Calculated properties

At the DFT (LDA) level, an indium atom occupying a lead lattice site (InPb) in Pb2GaLiO6 (P-31m) (1 in 6) (remark: doubtful: it includes the strain energy of another functional's geometry) shows a substitution energy of -0.2 eV.
At the SevenNet-l3i5 (machine-learned potential) level, a chlorine atom occupying a sulfur lattice site (ClS) in ZnMgS2 (P-4m2) (under +1.5% of biaxial strain in the (001) plane, 1 in 16) shows a substitution energy of 0.1 eV.
According to hybrid DFT (HSE06), a ruthenium atom occupying a lead lattice site (RuPb) in rock salt lead telluride (1 in 16) (remark: doubtful: it includes the strain energy of another functional's geometry) has a substitution energy of 2.1 eV.
According to DFT-PBEsol, an indium atom occupying a silicon lattice site (InSi) in SnBe2SiP4 (I-4) (1 in 5) has a substitution energy of 1.2 eV.
At the PET-OMat-S (machine-learned potential) level, Sn substituting for As (site 3 of 3) in Y2CoNi3As4 (C222) (1 in 12) shows a substitution energy of 0.9 eV.
At the PET-MAD-S 1.6+D3(BJ) (machine-learned potential) level, a selenium atom occupying a sulfur lattice site (SeS) in stannite HgCu2GeS4 (1 in 16) shows a substitution energy of 0.4 eV.
At the MACE-MPA-0 (machine-learned potential) level, a phosphorus atom occupying a nitrogen lattice site (PN) (next to 1 Si) in HfGe4SiN8 (R3m) (1 in 32) shows a substitution energy of 2.7 eV.
At the HSE06+D3(BJ) level, an indium atom occupying a titanium lattice site (InTi) in TiZrSe4 (P2/m) (1 in 4) (remark: doubtful: it includes the strain energy of another functional's geometry) shows a substitution energy of 3.1 eV.
According to DFT (r2SCAN), an iron atom occupying a germanium lattice site (FeGe) (site 1 of 2) in GeS2 (germanium disulfide) (Fdd2) (1 in 12) (remark: doubtful: it relaxed to a cell whose proportions differ from the given one's by over 8%) has a substitution energy of 1.2 eV.
At the hybrid DFT (HSE06) level, a tungsten atom occupying a palladium lattice site (WPd) in PdSe2 (palladium diselenide) (Pa-3) (1 in 8) shows a substitution energy of 0.5 eV.
At the hybrid DFT (HSE06) level, Mo substituting for Zr (site 1 of 2) in ScHfZr6 (P-6m2) (1 in 18) (remark: doubtful) shows a substitution energy of 1.4 eV.
At the DFT-PBEsol level, a gallium atom occupying a silicon lattice site (GaSi) in Pd4Si (Fdd2) (1 in 6) (remark: doubtful) shows a substitution energy of 0.8 eV.
At the DFT (r2SCAN) level, a mercury atom occupying a zinc lattice site (HgZn) (site 1 of 3) in Zn11Sr (I4_1/amd) (1 in 22) shows a substitution energy of 0.2 eV.
At the r2SCAN+D3(BJ) level, P substituting for Ge in thortveitite-type Sc2Ge2O7 (C2/m) (1 in 6) shows a substitution energy of 0.2 eV.
According to DFT-PBEsol, a tin atom occupying a nickel lattice site (SnNi) in NiTi3S6 (P-31c) (1 in 4) has a substitution energy of 0.3 eV.
At the r2SCAN+SOC level, a copper atom occupying a platinum lattice site (CuPt) in orthorhombic platinum silicide (Pnma) (1 in 16) (remark: doubtful: it includes the strain energy of another functional's geometry) shows a substitution energy of 1.5 eV.
At the DFT (r2SCAN) level, a selenium atom occupying a phosphorus lattice site (SeP) (next to 1 Al and 3 Ga) in AlGa2BP4 (P3m1) (1 in 16) shows a substitution energy of 0.8 eV.
At the r2SCAN+SOC level, a tellurium atom occupying an antimony lattice site (TeSb) in BaMg2SbBi (P3m1) (1 in 9) shows a substitution energy of -0.1 eV.
At the SevenNet-l3i5 (machine-learned potential) level, a vanadium atom occupying a tungsten lattice site in WTa2Hf2C5 (R-3m) (1 in 4) shows a substitution energy of -1.6 eV.
According to optB88-vdW, Hf substituting for Zr in Zr2MoGe2 (P4/mbm) (1 in 12) (remark: doubtful: it includes the strain energy of another functional's geometry) has a substitution energy of 0.2 eV.
According to hybrid DFT (HSE06), Ga substituting for Ge in BaMg2Zn2Ge2 (R-3m) (1 in 8) has a substitution energy of 0.0 eV.
According to hybrid DFT (HSE06), a manganese atom occupying a vanadium lattice site (Mn_V) (next to 8 V) in RuV7 (Im-3m) (1 in 28) has a substitution energy of 0.9 eV.
At the PET-OMat-S (machine-learned potential) level, Ge substituting for Si in Sc6PdSi2 (P31m) (1 in 6) (remark: doubtful: the cells may differ in a second way, such as a distortion that only some of them made, so their differences needn't come from the stated change) shows a substitution energy of -0.2 eV.
According to DFT-PBEsol, K substituting for Sr (site 3 of 3) in SrSiO3 (P-1) (1 in 6) has a substitution energy of 4.7 eV.